First-principles data

According to DFT (r2SCAN), Li2Zr3N4 in R-3m, #166 has a formation energy from the elements of -1.58 eV atom⁻¹.
According to DFT (r2SCAN), Ba2Pd in R-3m, #166 has a formation energy from the elements of -0.45 eV atom⁻¹.